r²SCAN+rVV10 gives Rh2TeSCl2 (Cm, monoclinic) an effective electron mass at 10° to the ab-plane normal of 0.35 m0, a conduction-band effective mass along b of 0.84 m0 and a conduction-band effective mass at 10° from the a axis of 1.8 m0.
DFT-r2SCAN predicts that Sr2DyBiO6 (R-3, rhombohedral) (remark: 4f levels left out) has an E_above_hull of 16 meV/atom, a mass per unit volume of 7.14 g/cm³ and a formation energy with SOC of -2.623 eV atom⁻¹.
DFT-r2SCAN predicts that Ru3Ga2Ge (Cmmm, orthorhombic) (remark: metallic, and in good metals electrons carry most of the heat) has a Pugh's ductility index (B/G) of 2.43, a compressional wave velocity of 5.78 km s⁻¹, a v_t of 2.98 km s⁻¹, a Debye-averaged speed of sound of 3.33 km s⁻¹, a Debye characteristic temperature of 417 K and a minimum lattice thermal conductivity of 1.2 W/(m·K).
DFT-r2SCAN gives Sr3Pd2Cu3 (Cmcm, orthorhombic) an unscreened plasma energy of the conduction electrons of 3.25 eV, a minimum unscreened ħω_p over polarizations of 2.84 eV, a lowest plasmon excitation energy of 7.43 eV, a localized surface plasmon resonance quality factor −ε_1/ε_2 at 633 nm of 0.21, a solar absorptance of an opaque sample of 46 % and a light transmittance τ_v of a 10 nm layer of 39 %.
DFT-r2SCAN predicts that YScAsSe (R3m, rhombohedral) has an imaginary dielectric function ε_2 (interband only) at 3 eV of 7.9 and an imaginary dielectric function ε_2 (interband only) at 5 eV of 8.3.
r²SCAN+rVV10 gives Pu2H2IBr3 (P3m1, trigonal) an iodine 5p band centre (filled states only, valence band top at zero) of -2.67 eV, a number of 4p electrons per bromine atom in filled states of 5.2 and a bromine 4p band centre (filled states only, valence band top at zero) of -3.62 eV.
DFT-r2SCAN gives La2PdPt3Ge4 (P-4m2, tetragonal) a rigidity modulus of 43.6 GPa, a Young's modulus of 118 GPa, a ν of 0.35, a mass per unit volume of 10.8 g/cm³, a bulk modulus under hydrostatic loading of 133 GPa and an elastic anisotropy index Aᵁ of 0.56.
DFT-r2SCAN gives Ba2MgAu (P4/mmm, tetragonal) a Drude plasma frequency of 4.14 eV, an rms Fermi velocity ⟨v_F²⟩^(1/2) of 4.67 ×10⁵ m/s, a product of electrical resistivity ρ and carrier mean free path λ of 14.3 ×10⁻¹⁶ Ω m², a lowest Drude plasma frequency of 4.06 eV, a largest principal value of ω_p of 4.17 eV and a best-axis ρλ of 13.9 ×10⁻¹⁶ Ω m².